Computed values

Task: estimate the r²SCAN with a full core hole result for an O atom (neighbours Ga at 1.91 Å (which has 4 O), Zn at 1.98 Å (4 O), In at 2.12 Å (6 O), In at 2.24 Å (5 O)) in non-crystalline In–Ga–Zn oxide with [In]:[Ga]:[Zn] = 1:4:1 (melt-quench model no. 7, without defects, 1 eV smearing, energy calibration from the experimental ZnO peak position) (remark: such values missed their lab check; a learned potential made the glass).
Answer: O K-edge absorption onset at a cross section of 0.25 Mb 532.71 eV, centre of gravity of the oxygen K-edge X-ray absorption spectrum over 528–548 eV 538.55 eV, O K-edge XANES peak energy (peak 1 of 2) 534.1 eV and absorption peak position E$_{peak}$ at the O K edge (peak 2 of 2) 538.2 eV

Task: estimate the DFT (r2SCAN) result for a Ga atom (bonded to 4 O; to 5 O without the defect; 2.14 Å from the defect) at an O vacancy (charge +2; the missing O was bonded to 2 Ga and 2 Zn; nearest metals Ga at 2.1 Å, Ga at 2.3 Å, Zn at 2.4 Å, Zn at 2.7 Å and Ga at 3.6 Å) in amorphous oxide of Ga and Zn in the atomic ratio 2:1 (remark: not checked against measurements; a learned potential made the glass; without the cell's charged background, about 0.2 eV higher per unit of positive charge; with the core hole its sign may differ).
Answer: initial-state contribution to the Ga 1s binding energy shift from the average over Ga atoms in the defect-free film 0.07 eV and initial-state contribution to the Ga 1s binding energy shift, referenced to the same atom with no defect present 0.47 eV

Task: estimate the DFT (r2SCAN) result for Ti interstitial in a-AlN (total cell charge +4, mean over cells of the lowest-energy site) (remark: a learned potential made the glass).
Answer: atoms-in-molecules (AIM) charge on Ti 2.03 e and M$_{tot}$ 0.0 μB

Task: estimate the ωB97M-V/C-PCM//B3LYP-D4 result for the wet-etch step in which H$_3$PO$_4$ in water breaks the Ta-O bond of the Ta$_2$O$_5$ cluster model TaO(OH)$_2$-OTaO(OH)$_2$ (3 additional explicit H₂O, etchant at 1 mol L⁻¹, path starting with binding of the new group at the metal center) (remark: this method missed its lab check; the metal has fewer neighbors than in many solids, so may react far more easily than its film; the metal may hold too few waters; ωB97M-V's barriers on metals are below measured ones; forms with a further bridge, which can be much lower, were left out).
Answer: effective activation Gibbs energy at 25 °C (maximum rise above the lowest preceding minimum, reactants included) 78.8 kJ/mol and log10 of the pseudo-first-order Eyring rate constant per bond in s⁻¹ at 25 °C and 1 mol/L etchant -1.0

Q: What does r²SCAN+rVV10 give for the band of the torsion of OH bonded to Mo (mixed with the bend of OH bonded to Mo; the higher in wavenumber of 2 such; one mode per cell) at the reacting site after the step O-MoCl3(OH)* + H2O → O-MoCl2(OH)2* + HCl (earlier: MoCl5 binds at O-H and loses Cl as HCl, then H2O replaces the grafted group's Cl with OH, releasing HCl) on SiO$_2$(101) (α-cristobalite, 4.9 single silanols/nm²) (cell covering 1.6 square nanometres) (remark: such values missed their lab check in r2SCAN+rVV10; the product may have lower forms; less sure, as it couples to atoms that were held)?
A: The harmonic frequency is 780 cm⁻¹ and the harmonic frequency with H replaced by D is 568 cm⁻¹.

Q: What does RPBE//rev-vdW-DF2 give for the reaction AlH(CH3)2* → AlH(CH3)* + CH3* on Al/Sc-terminated Al3Sc(111) precovered with 2.5 (MeCp) per nm² (2.03 nm² cell) (remark: the surface itself rearranges; may include a further rebuilding of the surface)?
A: The activation energy of the reverse reaction from the separately adsorbed products is 0.62 eV and the apparent activation barrier, referenced to the gas-phase reactant is 0.59 eV.

Q: What does DFT (r2SCAN) give for a Zn atom (bonded to 4 O; 2.45 Å from the defect) at an O vacancy with one H 3.9 Å away (charge -1; as H on metal; the missing O was bonded to 1 In and 3 Zn; the metals nearest to the vacant site are Zn at 1.5 Å, Zn at 1.7 Å, Zn at 1.8 Å, Zn at 2.6 Å and Zn at 2.9 Å) in amorphous oxide of In and Zn in the atomic ratio 1:3 (remark: not checked against measurements; a learned potential made the glass; metals trap two of the electrons, and in HSE06 such forms are almost never as stable as charge +1; without the cell's charged background, about 0.2 eV higher per unit of positive charge; with the core hole its sign may differ)?
A: The initial-state contribution to the Zn 1s binding energy shift from the average over Zn atoms in the defect-free film is -0.36 eV and the initial-state contribution to the Zn 1s binding energy shift, referenced to the same atom with no defect present is 0.00 eV.

Task: estimate the HSE06 on r²SCAN geometries result for substitutional Al on the Si site at a perfect 60° dislocation in Si (Fd$\bar{3}$m) (Burgers vector 1/2⟨110⟩, line along ⟨110⟩, glide plane (111), core structure: glide set, with a 5/7 ring and its core atoms paired along the line, one defect per 15.4 Å of line) (remark: the same calculation in r2SCAN missed its lab check).
Answer: segregation energy to the dislocation with E$_F$ at VBM + 0.23 eV, sign chosen so that positive means attraction 0.82 eV and segregation energy to the dislocation with E$_F$ at VBM + 0.73 eV, sign chosen so that positive means attraction 0.82 eV